Simulation summary

elementary step Rh(cyclo[C(CHCH$_{3}$)CHCHCHCH])(CHD)* → Rh(CHD)* + cyclo[C(CHCH$_{3}$)CHCHCHCH]* over Rh(100), chd: 1,3-cyclohexadiene | RPBE//rev-vdW-DF2 (remark: this method puts whole depositions too far uphill; a bond is so stretched that an adsorbate may be little more than its pieces; an adsorbate's ring lies on the surface, and has nearly left its metal) | reaction energy (each species adsorbed separately): -0.35 eV